First-principles data

formula  case  functional  average bond distance between Ce and the phosphoryl O of the ligand [angstrom]  mean Ce–O(H2O) bond length [angstrom]  number of solute–H···OH₂ hydrogen bonds to the outer waters  number of HOH···solute hydrogen bonds from the outer waters
aqueous-phase [Ce(H2PO4)(H2O)8]3+  tricapped trigonal prismatic, singlet, ligand bound by 1 phosphoryl O, protonated at phosphoryl O ×2; ligand, in any protonation state: phosphate  B3LYP-D4/C-PCM with 12 explicit outer waters  2.162  2.500  14  3